CdI2-type SiS2 (space group P-3m1), W substituting for Si, 1 in 24 by r2SCANh => calculated max. energy gap near EF 1.345 eV, calculated highest occupied to lowest unoccupied eigenvalue gap 1.345 eV, total spin magnetic moment of the cell 2 μ_B, highest spin moment of any atom 1.187 μ_B
BiSF (space group Pnma) by HISS => calculated max. energy gap near EF 3.053 eV, calculated highest occupied to lowest unoccupied eigenvalue gap 3.053 eV
ZrCuAl2 (space group P4/mmm), neutral Zr-on-Cu antisite, 32-atom cell by hybrid DFT (HSE06) => DOS near EF (about ±0.4 eV) 0.289 states/eV per atom
SrAuAg (space group P-6m2), (11-20) surface, 9.4 Å film by DFT (LDA) (remark: doubtful) => electron work function 3.34 eV
PdSe2 (palladium diselenide) (space group Pa-3), Be incorporated on the Pd sublattice, site fraction 1/16 by DFT (r2SCAN) => DOS near EF (about ±0.4 eV) 0.542 states/eV per atom
PdNi2Sn4 (space group C2/m) by DFT (r2SCAN) => DOS near EF (about ±0.2 eV) 0.362 states/eV per atom
CoPd2 (space group I4/mmm) by MACE-MPA-0 (machine-learned potential) => c44 106.2 GPa, ν (Hill average) 0.309, polycrystalline P-wave velocity 5.125 km/s, polycrystalline shear wave velocity 2.692 km/s, elastic Debye temperature θD 371.2 K
ZrCo2P2(100) (space group I4/mmm), slab thickness = 3.7 Å by DFT-PBEsol => electron work function 4.81 eV
Pd8In2Bi (space group Cmmm) by hybrid DFT (HSE06) => DOS near EF (about ±0.4 eV) 0.216 states/eV per atom
Pd2Pt7AuAg (space group Cm) by DFT (r2SCAN) => crystal density 18.25 g/cm^3, mean nearest-neighbour (NN) spacing 2.757 Å, cell length a 14.40 Å, cell length b 3.915 Å, unit cell dimension c 6.270 Å, conventional-cell β 104.2 deg
Mg2GeSiO6 (space group Cc) by MACE-MPA-0+D3(BJ) (machine-learned potential) => formation enthalpy -2.71 eV/atom
Pa3P4 (space group I-43d), neutral H interstitial defect, in the protactinium-rich limit, using a cell of 28 atoms by DFT-PBEsol => formation energy E_f 0.20 eV
Hf2Zr2C3O (space group R-3m), S substituting for O, 1 in 4 by vdW-DF2 (remark: doubtful: it includes the strain energy of another functional's geometry) => energy of substitution 3.25 eV
Cu2SiSe3 (space group Cmc2_1) by DFT-PBEsol => bulk modulus 75 GPa
LaIr2GeSi(100) (space group I4mm), slab thickness = 16.5 Å by DFT-PBEsol => DOS near EF (about ±0.2 eV) 0.506 states/eV per atom
RbAuSeS2(110) (space group C2/c), slab thickness = 10.9 Å by hybrid DFT (HSE06) => surface energy γ 0.10 J m⁻²
MgCN2 (space group I-42d), (110) surface, 15.8 Å film by DFT (r2SCAN) (remark: doubtful: the cells may differ in a second way, such as a distortion that only some of them made, so their differences needn't come from the stated change) => electron affinity 1.97 eV
HfVAl2 (space group P4/mmm) by vdW-DF-C09 => DOS near EF (about ±0.4 eV) 0.792 states/eV per atom
SrAgBi(11-20) (space group P6_3mc), slab thickness = 9.8 Å by DFT-PBEsol (remark: doubtful: the gap is so narrow that the bands may be crossed or inverted) => calculated minimum direct band gap 0.069 eV
BaInAs (space group Pnma) by PET-OMat-S (machine-learned potential) => volume 33.2 Å³/atom
Co7Pd2Ni5 (space group P3m1), Au incorporated on the Pd sublattice (next to 6 Ni and 6 Pd), 25% Au substitution by DFT (r2SCAN) => cell length a 2.549 Å, unit cell dimension c 28.68 Å, ⟨d⟩ from the doped site to its 12 NNs 2.676 Å, change in cell volume per atom 1.227 %
Rh3Co7(110) (space group Amm2), slab thickness = 7.8 Å by HISS (remark: doubtful: it includes the strain energy of another functional's geometry) => surface energy γ 1.26 J m⁻²
CaPt4Al6 (space group P-6m2), Hg incorporated on the Al sublattice (5-fold site), site fraction 1/18 by TM => DOS near EF (about ±0.4 eV) 0.355 states/eV per atom
PtTa2Se6 (space group C2/m), nanosheet, 2L by mBEEF => calculated electronic band gap 0.00 eV
CoPt2Ge4 (space group C2/m) by hybrid DFT (HSE06) => DOS near EF (about ±0.2 eV) 0.239 states/eV per atom
HfVS2Se2 (space group Pm), nanosheet, 1-layer-thick film by rVV10 (remark: doubtful) => electron work function 5.77 eV
Ce2Ru2Al, (010)-oriented film, roughly 10 angstroms thick by DFT-PBEsol => electron work function 2.57 eV
Hf3Zr2S9Se (space group P3m1), P incorporated on the S sublattice (site 7 of 9), site fraction 1/27 by r2SCAN+rVV10 => total spin magnetic moment of the cell 0.998 μ_B, highest spin moment of any atom 0.378 μ_B
ZrZn3(0001) (space group P6_3/mmc), slab thickness = 4.3 Å by HISS (remark: doubtful: it includes the strain energy of another functional's geometry) => surface energy γ 1.44 J m⁻²
TaW3Mo2 (space group P4/mmm) by vdW-DF3-opt1 => DOS near EF (about ±0.4 eV) 0.469 states/eV per atom
Cd4ZnTe5 (space group I-4m2) by hybrid DFT (HSE06) => calculated max. energy gap near EF 1.579 eV, calculated highest occupied to lowest unoccupied eigenvalue gap 1.579 eV; vs measured: Cd0.8Zn0.2Te (alloy, F-43m): optical gap = 1.57 eV (300 K, transmission cut-on energy, optical transmission)
BaSrCaAg3O6 (space group Cm) by r2SCAN-L => DOS near EF (about ±0.4 eV) 0.177 states/eV per atom